galenobismutite (Bi2PbS4) (pair: Bi Pb) was studied in PET-MAD scaled to r²SCAN, in a cluster expansion on structures that the potential relaxed and DFT didn't (remark: or higher), where its DFT-scaled temperature for complete loss of chemical long-range order from an MLIP cluster expansion (CE) equals 4000 K.